Calculated properties

Q: What does r2SCAN give for Pt4Sb [Imma]?
A: The ΔEf is -0.10 eV atom⁻¹.

Task: estimate the r2SCAN result for α-Mg2P2O7.
Answer: ΔEf -2.77 eV atom⁻¹

Task: estimate the r2SCAN result for LaTc2C2 [Fddd].
Answer: ΔEf -0.23 eV atom⁻¹

Q: What does r2SCAN+rVV10 give for RbHgAuS2 [P2/c]?
A: The ΔEf is -0.60 eV atom⁻¹.

Q: What does r2SCAN give for In(SeO4)F [C2/m]?
A: The ΔEf is -1.33 eV atom⁻¹.

Q: What does r2SCAN give for Tb2Ti3Si4 [P4_12_12]?
A: The ΔEf is -0.86 eV atom⁻¹.

Task: estimate the r2SCAN+rVV10 result for Fr2BrCl [R-3m].
Answer: ΔEf -2.08 eV atom⁻¹

Task: estimate the r2SCAN+rVV10 result for Sr3Sb2O [Pbam].
Answer: ΔEf -1.75 eV atom⁻¹

Q: What does r2SCAN give for Y3IrAl3SnGe [P-6]?
A: The ΔEf is -0.91 eV atom⁻¹.

Q: What does r2SCAN give for CH3NH3PoI3 [Pm]?
A: The ΔEf is -0.29 eV atom⁻¹.

Q: What does r2SCAN give for Sc3Pt2AuIn3 [P-62m]?
A: The ΔEf is -0.94 eV atom⁻¹.

Q: What does r2SCAN give for LaMg4 [Immm]?
A: The ΔEf is -0.06 eV atom⁻¹.